Computed values

Calculations on CH3CH2CH(ads) → CH3CH2C(ads) + H(ads) on the Rh(211) surface with rev-vdW-DF2 yield a carbon-hydrogen distance in the activated complex (bond being broken) of 1.40 angstrom, a rigid-slab imaginary frequency at the first-order saddle point, given as a positive number of 337 1/cm, a net Bader charge on the adsorbate in the activated complex of -0.22 e and a change in forward activation energy on including zero-point energy of -0.11 eV.

With rev-vdW-DF2, we obtain for the surface step CH2CNC* + O* → CHCNC* + OH* on the (10-15) face of ruthenium a carbon-hydrogen distance in the activated complex (bond being broken) of 1.51 angstrom, a hydrogen-oxygen distance in the activated complex (bond being formed) of 1.26 angstrom, a rigid-slab imaginary frequency at the first-order saddle point, given as a positive number of 1550 1/cm, a net Bader charge on the adsorbate in the activated complex of -1.61 e and a change in forward activation energy on including zero-point energy of -0.19 eV.

Calculations on the surface step CH3NCH* + O* → CH3NC* + OH* on the (321) face of molybdenum with rev-vdW-DF2 yield a carbon-hydrogen distance in the activated complex (bond being broken) of 1.46 angstrom, a hydrogen-oxygen distance in the activated complex (bond being formed) of 1.19 angstrom, a rigid-slab imaginary frequency at the first-order saddle point, given as a positive number of 1324 1/cm, a net Bader charge on the adsorbate in the activated complex of -1.80 e and a change in forward activation energy on including zero-point energy of -0.13 eV.

With rev-vdW-DF2, we obtain for CH3NH* → CH2NH* + H* on the Si-terminated (10-11) surface of hexagonal MoSi2 a carbon-hydrogen distance in the activated complex (bond being broken) of 1.70 angstrom, a rigid-slab imaginary frequency at the first-order saddle point, given as a positive number of 457 1/cm, a net Bader charge on the adsorbate in the activated complex of -0.93 e and a change in forward activation energy on including zero-point energy of -0.18 eV.

With rev-vdW-DF2, we obtain for the surface step CNC(CH3)NCHO* + O* → CNC(CH3)NCO* + OH* on the (111) face of iridium a carbon-hydrogen distance in the activated complex (bond being broken) of 1.56 angstrom, a hydrogen-oxygen distance in the activated complex (bond being formed) of 1.06 angstrom, a rigid-slab imaginary frequency at the first-order saddle point, given as a positive number of 533 1/cm, a net Bader charge on the adsorbate in the activated complex of -0.96 e and a change in forward activation energy on including zero-point energy of -0.19 eV.

With rev-vdW-DF2, we obtain for surface decomposition of CH3CH2C* to CH3CHC* + H* on the Al termination of RuAl(100) a carbon-hydrogen distance in the activated complex (bond being broken) of 1.80 angstrom, a rigid-slab imaginary frequency at the first-order saddle point, given as a positive number of 552 1/cm, a net Bader charge on the adsorbate in the activated complex of -2.00 e and a change in forward activation energy on including zero-point energy of -0.14 eV.

Calculations on CH2CHCH2(ads) → CH2CHCH(ads) + H(ads) on Si-terminated IrSi(011) (axes b < a < c) with rev-vdW-DF2 yield a carbon-hydrogen distance in the activated complex (bond being broken) of 1.71 angstrom, a rigid-slab imaginary frequency at the first-order saddle point, given as a positive number of 762 1/cm, a net Bader charge on the adsorbate in the activated complex of -1.36 e and a change in forward activation energy on including zero-point energy of -0.14 eV.

With rev-vdW-DF2, we obtain for CH3O* → HCHO* + H* on the Si/Ti-terminated C54-TiSi2(131) surface (lattice parameters a < b < c) (remark: the surface itself rearranges; the barrier may be too low, as DFT didn't follow the whole path) a carbon-hydrogen distance in the activated complex (bond being broken) of 1.75 angstrom, a rigid-slab imaginary frequency at the first-order saddle point, given as a positive number of 581 1/cm, a net Bader charge on the adsorbate in the activated complex of -1.09 e and a change in forward activation energy on including zero-point energy of -0.17 eV.

With rev-vdW-DF2, we obtain for the reaction NiCp2* + O* → Ni(cyclo[CCHCHCHCH])(Cp)* + OH* on Ni(111) a carbon-hydrogen distance in the activated complex (bond being broken) of 1.48 angstrom, a hydrogen-oxygen distance in the activated complex (bond being formed) of 1.26 angstrom, a rigid-slab imaginary frequency at the first-order saddle point, given as a positive number of 1449 1/cm, a net Bader charge on the adsorbate in the activated complex of -0.95 e and a change in forward activation energy on including zero-point energy of -0.18 eV.

With rev-vdW-DF2, we obtain for CH3CHCH2* -> CH3CCH2* + H* on γ-TiAl(110) with Al termination a carbon-hydrogen distance in the activated complex (bond being broken) of 1.51 angstrom, a rigid-slab imaginary frequency at the first-order saddle point, given as a positive number of 995 1/cm, a net Bader charge on the adsorbate in the activated complex of -1.98 e and a change in forward activation energy on including zero-point energy of -0.19 eV.

With rev-vdW-DF2, we obtain for the reaction CH3CH2C* → CH3CHC* + H* on Si-terminated ZrSi2(021) (axes c < a < b) a carbon-hydrogen distance in the activated complex (bond being broken) of 1.42 angstrom, a rigid-slab imaginary frequency at the first-order saddle point, given as a positive number of 859 1/cm, a net Bader charge on the adsorbate in the activated complex of -1.48 e and a change in forward activation energy on including zero-point energy of -0.15 eV.

With rev-vdW-DF2, we obtain for the surface step CCHCHO* + O* → CCHCO* + OH* on the (111) face of copper a carbon-hydrogen distance in the activated complex (bond being broken) of 1.51 angstrom, a hydrogen-oxygen distance in the activated complex (bond being formed) of 1.12 angstrom, a rigid-slab imaginary frequency at the first-order saddle point, given as a positive number of 607 1/cm, a net Bader charge on the adsorbate in the activated complex of -1.20 e and a change in forward activation energy on including zero-point energy of -0.21 eV.

With rev-vdW-DF2, we obtain for CH3O* → HCHO* + H* on Al/Sc-terminated Al3Sc(111) a carbon-hydrogen distance in the activated complex (bond being broken) of 1.72 angstrom, a rigid-slab imaginary frequency at the first-order saddle point, given as a positive number of 894 1/cm, a net Bader charge on the adsorbate in the activated complex of -1.69 e and a change in forward activation energy on including zero-point energy of -0.19 eV.